polar orthorhombic (Pca21) ZrO₂ with Sc on 3.12% of the cation sites and Ta on 3.12% of the cation sites, cell and ions relaxed to zero stress, single Zr₃₀ScTaO₆₄ SQS cell; LDA; mean strain-clamped static permittivity, electronic plus ionic 24.7; ε11^S (static, a = long axis) 21.4; static dielectric constant along b at fixed strain 26.9; εc at fixed strain (static, polar axis) 25.6
the gas-phase dissociative electron attachment e⁻ + Ti(NH2)2(NMe2) → Ti(NH2)2⁻ + NMe2; CCSD(T)//ωB97X-D3(BJ) (remark: not checked against measurements; spin-contaminated); thermochemical reaction threshold ΔE(0 K) 3.33 eV
Mo(110)-(2×1) with 0.5 ML of O in threefold hollow sites, surface Mo atom (bonded to 2 O, H and 10 Mo; 1.1 Å below the adsorbate-free surface's top heavy atom; one of 2 alike) beside reacted AsH3 (split into AsH (on Mo) and 2 × H (on Mo)), adsorbed at a surface density of 0.89 × 10¹⁴ per cm²; r2SCAN on r2SCAN+rVV10 geometries (remark: other products may be lower); atoms-in-molecules (AIM) charge on Mo in the ground state 0.73 e; Bader charge of Mo with the core hole (hole charge included) 0.26 e
MgO, chromium substitutional on magnesium, lowest-energy configuration for each charge state; DD-r2SCAN (remark: not checked against measurements); (+/0) thermodynamic transition level above the valence band edge 5.57 eV; pressure dependence of the (+1/0) level above EV, d(ET − EV)/dP 25 meV/GPa; pressure coefficient of the depth of the (+1/0) charge transition level below the conduction band edge 40 meV/GPa
pseudomorphic Ru film on Ta(100), 3 ML; r2SCAN+rVV10; vacuum level relative to the Fermi level 4.19 eV; shortest interfacial bond length to substrate Ta 2.71 Å; Bader partial charge per atom in the first layer -0.66 e; magnitude of the Hirshfeld spin population N↑ − N↓ per atom in the top layer 1.02 μB; d-band center of the top layer relative to the Fermi level -1.36 eV
the reaction Al(acac)I2* → AlI2* + acac* on Al/Ir-terminated IrAl(110), acac: acetylacetonate; r2SCAN+rVV10//rev-vdW-DF2 (remark: this method puts whole depositions too far uphill); reaction energy E_rxn, non-interacting separate adsorbates 0.85 eV
monoclinic ZrO₂, pair made of an oxygen vacancy and interstitial hydrogen, charge -2, spin 1/2, on the O site with 4 Zr at a mean 2.21 Å, about C1 symmetry, nucleus: O with 3 Zr at 2.05 to 2.15 Å, 5.19 Å from the atom with the most spin; PBEsol on HSE06 geometries; isotropic ¹⁷O hyperfine constant A_iso -5.20 MHz; anisotropic ¹⁷O hyperfine coupling constant b (A∥ = a + 2b) -0.84 MHz; e²qQ/h for ¹⁷O -0.83 MHz; Voronoi spin population of the atom 0.009 electrons
beta-Si₃N₄, palladium substitutional on silicon; r²SCAN; nearest-neighbour Pd–N distance, charge state +2 1.85 Å; Pd displacement from the ideal lattice site, charge state +2 0.26 Å; nearest-neighbour Pd–N distance, charge state +1 1.87 Å; Pd displacement from the ideal lattice site, charge state +1 0.30 Å; nearest-neighbour Pd–N distance, charge state -3 2.02 Å; Pd displacement from the ideal lattice site, charge state -3 0.50 Å
free-standing Hf₀.₅Zr₀.₅O₂ slab (parent phase: monoclinic P21/c, orientation: (1̄01), cation layers: 16), alternating Hf/Zr atomic layers, clean surfaces; r2SCAN+rVV10 (remark: not checked against measurements); average surface M–O_2c bond length 2.01 Å; mean QTAIM charge of surface O with 2 nearest-neighbour cations -1.27 e; average surface M–O_3c bond length 2.11 Å; mean QTAIM charge of surface O with 3 nearest-neighbour cations -1.31 e
α-cristobalite SiO₂(101) slab with single (Q3) silanols at a coverage of 4.9 nm⁻², surface O atom (bonded to H and Si, and to Hf of the adsorbate; donating an H bond to O; level with the adsorbate-free surface's top heavy atom) beside the adsorbed product of the step O-HfCl3* + H2S → O-HfCl2(SH)* + HCl (earlier: HfCl4 binds at O-H and loses Cl as HCl), adsorbed at a surface density of 0.61 × 10¹⁴ per cm²; HSE06 ΔSCF on r2SCAN+rVV10 geometries (remark: its lab check passed, but had no case like this; the product may have lower forms); O 1s core ionization energy (relative to the vacuum level of the surface with no adsorbate, calibrated using one experimental peak) 539.46 eV; oxygen 1s core-electron binding energy shift (ΔCEBE) from the same level in the substrate 1.51 eV
amorphous oxide of In and Zn in the atomic ratio 1:2, Zn atom (bonded to 4 O; 2.35 Å from the defect) at interstitial H (charge +1; as a hydroxyl; nearest metals Zn at 2.3 Å, Zn at 2.4 Å, In at 2.4 Å, Zn at 2.4 Å and In at 2.8 Å); r²SCAN (remark: such values missed their lab check; a learned potential made the glass); zinc-67 quadrupolar coupling C_Q 23.6 MHz; EFG asymmetry parameter η 0.32
amorphous oxide of Ga and Zn in the atomic ratio 1:5, Zn atom (bonded to 4 O; 3.56 Å from the defect) at an O vacancy holding one H (charge -1; as H on metal; the missing O was bonded to 4 Zn; nearest metals Zn at 1.8 Å, Zn at 1.8 Å, Zn at 2.2 Å, Zn at 2.7 Å and Zn at 3.3 Å); LAK on r2SCAN geometries (remark: such values missed their lab check; a learned potential made the glass; metals trap two of the electrons, and in HSE06 such forms are almost never as stable as charge +1); zinc-67 quadrupolar coupling C_Q 36.0 MHz
Hf₀.₅Zr₀.₅O₂:Ca (Pca2₁, 6.25% cation-site substitution, 3.12% of O sites vacant for charge balance), (001)-oriented film at 0% biaxial strain, single Hf₁₅Zr₁₅Ca₂O₆₂ special quasirandom structure; LDA (remark: not checked against measurements); cell parameter a 5.201 Å; b-axis lattice parameter 5.002 Å; unit-cell parameter c 5.055 Å
monoclinic (P21/c) ZrO2 with Nb on 6.25% of the cation sites and N on 3.12% of the anion sites, stress-free, one quasi-random Zr30Nb2O62N2 cell; r²SCAN (remark: not checked against measurements); shortest axis of the pseudocubic unit cell 5.144 Å; intermediate-length cell edge in the pseudocubic setting 5.210 Å; length of the longest pseudocubic cell edge 5.334 Å
amorphous InGaZnO4 (cooled at 270 K/ps), In atom (neighbours O at 2.13, 2.13, 2.20 and 2.30 Å; H at 1.72 Å; nearest metal Zn at 3.19 Å; 1.72 Å from the defect) at interstitial H (charge -1; as H on metal; nearest metals In at 1.7 Å, Zn at 3.0 Å, Ga at 3.2 Å, Zn at 3.4 Å and Zn at 3.5 Å); HSE06 ΔSCF on r2SCAN geometries (remark: not checked against measurements; a learned potential made the glass; usually not the lowest form at this charge; without the cell's charged background, about 0.2 eV higher per unit of positive charge); In 3d XPS binding energy shift vs. the mean over In atoms in the defect-free film -0.14 eV
gas-phase reaction MoOF4 + C6H5OH → Mo(OC6H5)(OH)F4, second reactant: a molecular model of a phenolic hydroxyl; surface modeled: an oxidised carbon mask, or a resist; transition-state theory with Eckart tunneling on PBE0-D3(BJ)//ωB97X-D3(BJ) (ωB97X-V for some structures) (remark: not checked against measurements); decadic logarithm of the reaction rate constant in cm³ per molecule per second at 100 °C in the high-pressure limit -26.7; decadic logarithm of the reaction rate constant in cm³ per molecule per second at 200 °C in the high-pressure limit -24.4; decadic logarithm of the reaction rate constant in cm³ per molecule per second at 300 °C in the high-pressure limit -22.8; decadic logarithm of the reaction rate constant in cm³ per molecule per second at 400 °C in the high-pressure limit -21.6
antiparallel bilayer ZrSe₂ sliding from AbC AcB to AbC BaC stacking, anion sites in capitals, lowest plane first, at a biaxial strain of +2%; rev-vdW-DF2 (remark: not checked against measurements; sensitive to the choice of valence shells); interlayer binding energy Eb 18.03 meV/Å²; barrier height along the sliding path 13.62 meV per unit cell; barrier height per unit area along the sliding path 1.064 meV/Å²; critical shear stress for interlayer sliding 242 MPa
Sr/Zr co-doped zinc-blende AlN (16.7% Sr and 16.7% Zr, as fractions of cation sites), cell and ions relaxed to zero stress, single Al₃₂Sr₈Zr₈N₄₈ SQS cell; r2SCAN+rVV10 (remark: not checked against measurements); cell parameter a 4.648 Å
clean Si(001)-(2×1) surface with Ge as the topmost atomic layer, reaction SiH2Cl2(g) → SiHCl2* + H* (dissociative adsorption) at the two atoms of one dimer (bare Ge and bare Ge), lateral cell area of 2.36 nm²; r2SCAN+rVV10; transition-state interatomic distance of the Si–Ge bond made in the reaction 2.85 Å; transition-state interatomic distance of the H–Ge bond made in the reaction 1.81 Å; d(Si–H) at the TS (bond cleaved) 1.61 Å; lower limit of the transition-state imaginary frequency 160 cm-1
RuAl [Pm3̄m], N trapped at a vacancy of Ru; RPBE on rescaled r2SCAN geometries (remark: not checked against measurements); log₁₀(N_vac/N_host) for a trapped N fraction of 0.5 at T = 100 °C -5.7; log₁₀(N_vac/N_host) for a trapped N fraction of 0.5 at T = 400 °C -3.6; log₁₀(N_vac/N_host) for a trapped N fraction of 0.5 at T = 800 °C -2.6
HfO₂/SiO₂ gate stack on Si₀.₇₅Ge₀.₂₅(001) biaxially strained to Si, O atom (bonded to 2 Si at 1.65 to 1.66 Å with an angle of 148°; 1.7 Å from the defect's centre; 0.1 Å into the Si0.75Ge0.25 from the Si0.75Ge0.25/SiO2 interface at the channel's upper face) at a Si dangling bond (backed by one Ge, one O and one Si) (charge 0; spin moment 1 μB; 0.6 Å into the Si0.75Ge0.25 from the Si0.75Ge0.25/SiO2 interface at the channel's upper face) in a stack; PBEsol ΔSCF on HSE06 geometries (remark: atoms' shifts narrowly missed their lab check; one small model of the interface; the alloy is an ordered stand-in; includes this model's interface dipole); initial-state part of the O 1s shift (relative to the mean line inside the amorphous SiO2 on the channel's upper face without the defect) 0.07 eV; final-state (screening) part of the O 1s shift (relative to the mean line inside the amorphous SiO2 on the channel's upper face without the defect) -1.21 eV
free pair of neutral carbon and cadmium atoms, lowest state found, referenced to the free atoms; scalar-relativistic MP2 (remark: not checked against measurements); pair potential V(r) at r = 0.45 Å 821.7 eV; pair potential V(r) at r = 0.5 Å 616.5 eV; pair potential V(r) at r = 0.6 Å 346.5 eV; pair potential V(r) at r = 0.7 Å 197.1 eV; pair potential V(r) at r = 0.8 Å 116.1 eV; pair potential V(r) at r = 0.9 Å 71.08 eV
(2×1)-reconstructed Si(100) surface with one H per dimer atom, of which 0.8 per nm² are then replaced with F, recoil ejection of F from the surface, outermost F coordinated to 1 Si of the surface, kicked straight out along the normal, lateral cell area 1.18 nm², 0 K; r2SCAN molecular dynamics (remark: this method missed its lab check on differences between elements' cohesive energies; from the kinematics of one elastic head-on hit from behind, so not a sputtering threshold); min. He ion impact energy for threshold recoil 11.5 eV; min. Ne ion impact energy for threshold recoil 6.64 eV; min. Ar ion impact energy for threshold recoil 7.60 eV; min. Kr ion impact energy for threshold recoil 11.0 eV; min. Xe ion impact energy for threshold recoil 15.0 eV; threshold electron energy for knock-on ejection 54.6 keV
an isolated pair of neutral La and Tl atoms, lowest electronic state found, spin-unrestricted; scalar-relativistic r2SCAN; spin-squared expectation value ⟨S²⟩ at 0.4 Å 0.00; spin-squared expectation value ⟨S²⟩ at 0.45 Å 0.00; spin-squared expectation value ⟨S²⟩ at 0.5 Å 0.00; spin-squared expectation value ⟨S²⟩ at 0.6 Å 0.00; spin-squared expectation value ⟨S²⟩ at 0.7 Å 6.01; spin-squared expectation value ⟨S²⟩ at 0.8 Å 0.00
amorphous InGaZnO_x (In/Ga/Zn molar ratio 2/3/1), In atom (bonded to 4 O at 2.05 to 2.07 Å), defect-free, melt-quenched sample 2; LAK on r2SCAN geometries (remark: such values missed their lab check, which had only other elements; a learned potential made the glass); C_Q(¹¹⁵In) -188 MHz
gas-phase dissociation Mo(NtBu)2(NMe2)⁺ → Mo(NtBu)(NMe2)⁺ + NtBu; ωB97M-V//ωB97X-D3(BJ) (remark: not checked against measurements; a ground state's spin is unsure); dissociation energy (T = 0 K) 4.54 eV
CuAl₂ [I4/mcm], titanium substitutional on copper; r²SCAN (remark: not checked against measurements); E_sol(Ti), μ_Ti = E_bulk(Ti), μ_Cu = E_bulk(Cu) 1.36 eV
Mo₃Al [Pm3̄n], migration of the hydrogen interstitial, ignoring quantum-mechanical tunneling; RPBE + harmonic transition-state theory on rescaled r2SCAN geometries and vibrations (remark: not checked against measurements); log10 diffusivity (m²/s, T = 100 °C) -11.1; log10 diffusivity (m²/s, T = 400 °C) -9.2; log10 diffusivity (m²/s, T = 800 °C) -8.3; diffusion Ea (local Arrhenius slope, 400 °C) 0.32 eV; log₁₀ of the diffusivity prefactor in m²/s at 400 °C -6.8
free pair of neutral sulfur and bismuth atoms, pair potential normalized to the Coulomb repulsion of the bare nuclei, lowest electronic state obtained; scalar-relativistic r2SCAN (remark: not checked against measurements); screening function at r = 0.3 Å 0.123; screening function at r = 0.35 Å 0.0967; screening function at r = 0.4 Å 0.0771; screening function at r = 0.45 Å 0.0620; screening function at r = 0.5 Å 0.0504; screening function at r = 0.6 Å 0.0347
the gas-phase dissociative ionization e⁻ + InMe2Br → InMe2 + Br⁺ + 2 e⁻; CCSD(T)//ωB97X-D3(BJ) (remark: not checked against measurements); thermochemical reaction threshold ΔE(0 K) 15.47 eV
gaseous Mg(OH)(OtBu), name: (tert-butoxo)(hydroxo)magnesium; binary-encounter-Bethe (BEB) theory on Hartree-Fock orbitals with an ωB97M-V threshold (remark: not checked against measurements); maximum total EI cross section 16.8 Å²; electron energy at the peak of the ionisation cross section 78 eV
gas-phase reaction TiCp2Cl2 + H2 → TiCp2HCl + HCl; PBE0-D3(BJ); absolute wavenumber of the transition state's imaginary normal mode 285 cm-1; R(H-H) at the transition state, bond breaking 0.857 Å; transition-state Ti-Cl bond length (bond being broken) 3.244 Å; TS Cl-H bond distance (bond being made) 1.814 Å; TS Ti-H bond distance (bond being made) 1.868 Å